Calculated properties

Formula, Case, Method, Remark, Result
amorphous In-Ga-Zn-O (In:Ga:Zn = 2:1:3), "O atom (bonded to 2 In, 1 Ga and 1 Zn; 2.85 Å from the defect) at an O vacancy (charge +2; the missing O was bonded to 2 In and 2 Zn; nearest metals In at 2.4 Å, In at 2.4 Å, Zn at 2.6 Å, Zn at 3.4 Å and Zn at 3.5 Å)", r2SCAN meta-GGA, such values missed their lab check; a learned potential made the glass, quadrupole coupling C_Q of ¹⁷O 1.96 MHz; field-gradient asymmetry η 0.21
amorphous gallium zinc oxide with an atomic Ga:Zn ratio of 1:5, "O atom (bonded to 4 Zn; 2.71 Å from the defect) at an O vacancy with one H 2.1 Å away (charge -1; as H on metal; the missing O was bonded to 1 Ga and 2 Zn; the metals nearest to the vacant site are Ga at 1.4 Å, Zn at 1.7 Å, Zn at 1.7 Å, Zn at 2.9 Å and Ga at 3.2 Å)", HSE06 on r2SCAN geometries, "such values missed their lab check; a learned potential made the glass; metals trap two of the electrons, and in HSE06 such forms are almost never as stable as charge +1", quadrupole coupling C_Q of ¹⁷O 1.53 MHz
amorphous In-Zn oxide (In:Zn = 1:5), "O atom (bonded to 1 In and 3 Zn; 3.77 Å from the defect) at interstitial H (charge -1; as a hydroxyl; nearest metals Zn at 2.3 Å, Zn at 2.3 Å, Zn at 2.5 Å, Zn at 2.5 Å and In at 2.6 Å)", r2SCAN meta-GGA, "such values missed their lab check; a learned potential made the glass; it may ionize in a larger cell; metals trap two of the electrons, and in HSE06 such forms are almost never as stable as charge +1", quadrupole coupling C_Q of ¹⁷O -1.14 MHz; field-gradient asymmetry η 0.69
amorphous In-Ga-Zn-O (In:Ga:Zn = 1:3:6), "O atom (bonded to 3 In and 1 Zn; 3.42 Å from the defect) at interstitial H (charge -1; as H on metal; nearest metals Zn at 1.6 Å, Zn at 1.8 Å, Ga at 2.5 Å, Zn at 3.1 Å and In at 3.2 Å)", r2SCAN meta-GGA, such values missed their lab check; a learned potential made the glass; usually not the lowest form at this charge, quadrupole coupling C_Q of ¹⁷O 3.88 MHz; field-gradient asymmetry η 0.83
amorphous indium gallium oxide with an atomic In:Ga ratio of 1:2, "O atom (bonded to 2 In and 1 Ga; 3.27 Å from the defect) at an O vacancy (charge 0; the missing O was bonded to 1 In and 2 Ga; nearest metals Ga at 1.7 Å, In at 1.8 Å, Ga at 2.4 Å, Ga at 3.4 Å and Ga at 3.4 Å)", r2SCAN meta-GGA, such values missed their lab check; a learned potential made the glass; it may ionize in a larger cell, quadrupole coupling C_Q of ¹⁷O 4.73 MHz; field-gradient asymmetry η 0.56
amorphous In-Ga-Zn-O (In:Ga:Zn = 2:3:1), "O atom (bonded to 1 In and 2 Ga; 3.26 Å from the defect) at an O vacancy (charge 0; the missing O was bonded to 2 Ga and 1 Zn; nearest metals Ga at 1.5 Å, Zn at 1.8 Å, In at 2.5 Å, Ga at 3.0 Å and Zn at 3.2 Å)", HSE06 on r2SCAN geometries, such values missed their lab check; a learned potential made the glass, quadrupole coupling C_Q of ¹⁷O 4.30 MHz
amorphous indium zinc oxide with an atomic In:Zn ratio of 2:1, "O atom (bonded to 2 In and 2 Zn; 3.29 Å from the defect) at an O vacancy (charge 0; the missing O was bonded to 1 In and 3 Zn; nearest metals Zn at 1.9 Å, In at 2.2 Å, Zn at 2.3 Å, Zn at 2.3 Å and In at 3.3 Å)", LAK on r2SCAN geometries, such values missed their lab check; a learned potential made the glass; includes a lasting rearrangement of the glass, quadrupole coupling C_Q of ¹⁷O 1.49 MHz
amorphous In-Ga-Zn oxide (In:Ga:Zn = 2:1:2), "O atom (bonded to 2 In, 1 Ga and 1 Zn; 3.51 Å from the defect) at interstitial H (charge +1; as a hydroxyl; nearest metals Zn at 2.5 Å, In at 2.7 Å, Zn at 2.7 Å, In at 2.8 Å and In at 3.5 Å)", r2SCAN meta-GGA, such values missed their lab check; a learned potential made the glass; includes a lasting rearrangement of the glass, quadrupole coupling C_Q of ¹⁷O -3.01 MHz; field-gradient asymmetry η 0.87